When the gas-phase reaction SiH3(NiPr2) + NH3 → SiH3(NH2) + HNiPr2 is calculated with PBE0-D3(BJ) (remark: not checked against measurements), the ΔH(298 K) of reaction is -5.7 kJ/mol and the ΔrS(298 K, 1 bar) is 25 J/(mol K).
We ran ωB97M-V//ωB97X-D3(BJ) on the gas-phase ligand exchange WH2Cp2 + Zn(C2H5)2 → WH(C2H5)Cp2 + ZnH(C2H5) (remark: not checked against measurements) and found that its molar reaction enthalpy ΔrH at T = 298 K is 40.7 kJ/mol, its molar Gibbs energy change on reaction at 100 °C and a pressure of 1 bar is 47.9 kJ/mol, its molar Gibbs energy change on reaction at 200 °C and a pressure of 1 bar is 49.1 kJ/mol, its molar Gibbs energy change on reaction at 300 °C and a pressure of 1 bar is 50.0 kJ/mol and its molar Gibbs energy change on reaction at 400 °C and a pressure of 1 bar is 50.9 kJ/mol.
When the gas-phase reaction PdCp(allyl) + H2 → PdCpH + propene is calculated with CCSD(T)//PBE0-D3(BJ) (remark: not checked against measurements), the ΔH(298 K) of reaction is 133.9 kJ/mol.
We ran PBE0-D3(BJ) on the gas-phase reaction SiCl3CH3 → SiCl2CH2 + HCl and found that its enthalpy change for the reaction at 298 K is 346.9 kJ/mol and its entropy change of the reaction at 298 K and 1 bar is 151 J/(mol K).
When the gas-phase reaction SiI4 + HF → SiFI3 + HI is calculated with ωB97M(2)//PBE0-D3(BJ), the ΔH(298 K) of reaction is -52.0 kJ/mol.
When the gas-phase reaction Al(N(CH3)2)Br2 → Al(CH3NCH2)Br2 + H is calculated with r2SCAN-D4//PBE0-D3(BJ) (remark: not checked against measurements), the enthalpy change for the reaction at 298 K is 363.8 kJ/mol.
We ran ωB97M-V//ωB97X-D3(BJ) on the bimolecular gas-phase exchange SnCl2 + AlH3 → SnHCl + AlH2Cl (remark: not checked against measurements) and found that its molar reaction enthalpy ΔrH at T = 298 K is -16.5 kJ/mol, its molar Gibbs energy change on reaction at 100 °C and a pressure of 1 bar is -22.0 kJ/mol, its molar Gibbs energy change on reaction at 200 °C and a pressure of 1 bar is -23.6 kJ/mol, its molar Gibbs energy change on reaction at 300 °C and a pressure of 1 bar is -25.2 kJ/mol and its molar Gibbs energy change on reaction at 400 °C and a pressure of 1 bar is -26.8 kJ/mol.
We ran ωB97M(2)//PBE0-D3(BJ) on the gas-phase reaction Al(CH3CH(CH2)CH3)2(Me-amd) → Al(CH3CH(CH2)CH3)2 + Me-amd (Me-amd: N,N'-dimethylacetamidinate) (remark: not checked against measurements) and found that its enthalpy change for the reaction at 298 K is 507.7 kJ/mol.
When the gas-phase reaction In(OMe)3 + H2S → In(OMe)2(SH) + MeOH is calculated with ωB97M-V//PBE0-D3(BJ) (remark: not checked against measurements), the ΔH(298 K) of reaction is -70.2 kJ/mol, the ΔGr at 298 K and 1 bar is -76 kJ/mol, the ΔGr at 500 K and 1 bar is -81 kJ/mol and the ΔGr at 700 K and 1 bar is -86 kJ/mol.
We ran CCSD(T)//PBE0-D3(BJ) on the gas-phase reaction GeMe3(NHEt) → GeHMe3 + HN=CHMe (remark: not checked against measurements) and found that its ΔH(298 K) of reaction is 98.1 kJ/mol.
We ran ωB97M(2)//PBE0-D3(BJ) on the gas-phase reaction AlH2(MeCp) → AlH + cyclo[C(CH3)CHCH2CHCH] (remark: not checked against measurements) and found that its enthalpy change for the reaction at 298 K is 199.3 kJ/mol.
When the gas-phase reaction AlH2(N(CH3)2) → AlH2(CH3NCH2) + H is calculated with optB88-vdW//PBE0-D3(BJ) (remark: not checked against measurements), the enthalpy change for the reaction at 298 K is 363.7 kJ/mol.
When the gas-phase reaction Sn(NMe2)4 + NH3 → Sn(NH2)(NMe2)3 + HNMe2 is calculated with CCSD(T)//PBE0-D3(BJ) (remark: not checked against measurements), the ΔH(298 K) of reaction is 2.8 kJ/mol.
When the gas-phase reaction GaMe2(OiPr) → GaHMe2 + Me2CO is calculated with PBE0-D3(BJ) (remark: not checked against measurements), the ΔH(298 K) of reaction is 120.3 kJ/mol and the ΔrS(298 K, 1 bar) is 171 J/(mol K).
We ran r2SCAN+rVV10//PBE0-D3(BJ) on the gas-phase reaction Ir(MeCp)(chd) → IrH(chd) + cyclo[C(CH2)CHCHCHCH] (chd: 1,3-cyclohexadiene) (remark: not checked against measurements) and found that its enthalpy change for the reaction at 298 K is 361.5 kJ/mol.
We ran r2SCAN-D4//ωB97X-D3(BJ) on the gas-phase oxidative addition Ir(C2H4)Cp + SiH2Cl2 → IrH(SiHCl2)(C2H4)Cp (remark: the same calculation in ωB97M-V missed its lab check on transition metals' reaction enthalpies) and found that its molar reaction enthalpy ΔrH at T = 298 K is -273.1 kJ/mol.
We ran ωB97M-V//ωB97X-D3(BJ) on the vapor-phase conversion of SnCl2 and SiH3 into SnCl and SiH3Cl by an abstraction mechanism and found that its molar reaction enthalpy ΔrH at T = 298 K is -65.6 kJ/mol, its molar Gibbs energy change on reaction at 100 °C and a pressure of 1 bar is -59.1 kJ/mol, its molar Gibbs energy change on reaction at 200 °C and a pressure of 1 bar is -57.3 kJ/mol, its molar Gibbs energy change on reaction at 300 °C and a pressure of 1 bar is -55.4 kJ/mol and its molar Gibbs energy change on reaction at 400 °C and a pressure of 1 bar is -53.6 kJ/mol.
When the gas-phase reaction SeBr2 + H2O → SeBr(OH) + HBr is calculated with CCSD(T)//PBE0-D3(BJ) (remark: not checked against measurements), the ΔH(298 K) of reaction is 62.5 kJ/mol.
We ran PW6B95-D3(BJ)//ωB97X-D3(BJ) on the formation of Ru(N(CH3)2)Cl3 and SiH3Cl from RuCl4 and SiH3N(CH3)2 by gas-phase ligand exchange (remark: not checked against measurements; a ground state's spin is unsure) and found that its molar reaction enthalpy ΔrH at T = 298 K is -79.6 kJ/mol.
We ran PBE0-D3(BJ) on the gas-phase reaction Zn(NHMe)2 → ZnH(NHMe) + HN=CH2 (remark: not checked against measurements) and found that its ΔH(298 K) of reaction is 119.8 kJ/mol and its ΔrS(298 K, 1 bar) is 153 J/(mol K).
When the gas-phase reaction In(NMe2)3 + H2S → In(NMe2)2(SH) + HNMe2 is calculated with r2SCAN-D4//PBE0-D3(BJ) (remark: not checked against measurements), the ΔH(298 K) of reaction is -90.2 kJ/mol.
When the gas-phase reaction SnMe4 + NH3 → SnMe3(NH2) + CH4 is calculated with ωB97M-V//PBE0-D3(BJ) (remark: not checked against measurements), the ΔH(298 K) of reaction is -20.6 kJ/mol, the ΔGr at 298 K and 1 bar is -24 kJ/mol, the ΔGr at 500 K and 1 bar is -27 kJ/mol and the ΔGr at 700 K and 1 bar is -29 kJ/mol.
We ran PW6B95-D3(BJ)//ωB97X-D3(BJ) on the bimolecular gas-phase exchange SiH(CH3)3 + BH3 → SiH2(CH3)2 + BH2CH3 (remark: not checked against measurements) and found that its molar reaction enthalpy ΔrH at T = 298 K is -13.8 kJ/mol.
When the gas-phase oxidative addition Pt(acac)2 + SiH4 → PtH(SiH3)(acac)2 (acac: acetylacetonate) is calculated with r2SCAN-D4//ωB97X-D3(BJ) (remark: the same calculation in ωB97M-V missed its lab check on transition metals' reaction enthalpies), the molar reaction enthalpy ΔrH at T = 298 K is -53.8 kJ/mol.